When the (0001) surface plane of beta-silicon nitride (4.4 Å thick film) is calculated with LDA (remark: doubtful: it includes the strain energy of another functional's geometry), the specific surface energy is 3.2 J/m^2. In experiments on Si3N4 (phase not stated), the mean surface energy is 1.8 J/m² (powder, clean, not oxidised).